Calculated properties

At the GGA-PBEsol level, LaMoAl4 (Pmma) shows an E_f of -0.25 eV/atom.
According to PBEsol+DMFT, RuPd3Ge2Si2 (P4mm) has a calculated band gap Eg of 0.00 eV.
According to r²SCAN, In6WO12 (R-3) has a calculated smallest direct gap of 2.726 eV.
At the rev-vdW-DF2 level, BiBr2I (C2/m) shows an electron effective mass of 0.59 m0.
According to DFT-LDA, Ag3BrI2 (Imm2) has a calculated smallest direct gap of 0.887 eV.
According to TPSS, Ni3In (Pm-3m) (spins ferromagnetic) has a net spin moment of 0.19 μB per atom.
At the HSE level, Sr4PdAg3 (R-3m) shows an E_f of -0.32 eV/atom.
According to r²SCAN, MgZnBiSbN4 (Pc) (+2% biaxial strain in the (001) plane) has a lattice parameter along the a axis of 5.684 Å, a unit-cell parameter b of 5.955 Å, a c-axis lattice parameter of 9.080 Å, a calculated density of 6.602 g/cm^3, a mean NN distance of 2.067 Å and a minimum distance from Sb to its nearest neighbors of 1.999 Å.
At the HSE level, LaNi3PtGa6 (Amm2) shows an E_f of -0.63 eV/atom.
At the vdW-DF-cx level, MgZnSSe (P2/m) (at 9 GPa) shows a calculated band gap Eg of 0.00 eV.
At the r²SCAN level, Hf6ZrTiAs2 (P4/mmm) shows a calculated density of 9.408 g/cm^3, a mean NN distance of 2.664 Å, a lattice parameter along the a axis of 4.865 Å, a c-axis lattice parameter of 10.14 Å and an average nearest-neighbor distance at the 6-coordinate As site of 2.535 Å.
At the MACE-MPA-0 (machine-learned potential) level, Ta3TiW2C3 (P3m1) (remark: doubtful: the cell is unstable against strain in DFT) shows a c44 of 60.67 GPa, a Hill-averaged Poisson ratio of 0.332, a longitudinal wave velocity of the polycrystalline aggregate of 5.248 km s⁻¹, a shear sound speed (polycrystalline) of 2.632 km s⁻¹ and a ΘD (elastic) of 372.0 K.
According to r²SCAN, TaNbC2 (P-3m1) (at 12 GPa) has a cell volume per atom of 12.6 Å^3/atom.
At the GGA-PBEsol level, CaAl2Te4 (P-42m) shows a c11 of 35.57 GPa, a c12 of 33.82 GPa, a c13 of 17.63 GPa, a c33 of 34.77 GPa and a c44 of -2.81 GPa.
At the PBEsol+DMFT level, Ca2MgRh2 (Immm) shows a maximum long-time d-shell magnetic moment in the paramagnetic phase of 0.047 μ_B, a max. instantaneous d moment of 0.939 μ_B and a mass enhancement factor of 1.073.
At the mBEEF level, BaHfSb2O8 (C2/m) (remark: doubtful) shows a directionally averaged hole effective mass (harmonic mean) of 4.015 m0.
At the r²SCAN+rVV10 level, CdGeSe (P3m1) shows a cell volume per atom of 22.5 Å^3/atom.
At the r²SCAN-L level, RhPt3 (Pm-3m) (-1.2% biaxial strain in the (001) plane) shows a N(E) within ~0.2 eV of EF of 1.847 states/eV per atom, a mean Fermi speed of 3.288 10⁵ m/s, a ΔE vs. the undeformed cell of 3.992 meV per atom and an avg. in-plane stress (+ = tension) of -3.633 GPa.
According to r²SCAN+rVV10, Ga3Al2N2Sb3 (Cm) has a N(E) within ~0.2 eV of EF of 0.105 states/eV per atom.
According to PBEsol+D3(BJ), C4H9As7 (P2_1/m) has a N(E) within ~0.4 eV of EF of 0.135 states/eV per atom.
According to AM05, Ag2Al2STe3 (P1) (P1 order with 42% unlike pairs) has an electron effective mass of 0.14 m0.
At the HSE level, La2Zr2O7 (C2/m) (+3% biaxial strain in the (001) plane) shows a lattice parameter along the a axis of 7.341 Å, a unit-cell parameter b of 10.38 Å, a c-axis lattice parameter of 5.459 Å, a calculated density of 4.668 g/cm^3, a mean NN distance of 2.061 Å and a minimum distance from O to its nearest neighbors of 1.976 Å. When unstrained La2Zr2O7 (Fd-3m) is measured, the density is 5940 kg/m³, or 5.94 g/cm³.
According to PET-OMat-S (machine-learned potential), ScTiCo2 (P4/mmm) has a bulk modulus B0 of 130 GPa.
According to GGA-PBEsol, CoAg2Al2 (R3m) (spins alternating (0001) planes) has a cell volume per atom of 14.7 Å^3/atom.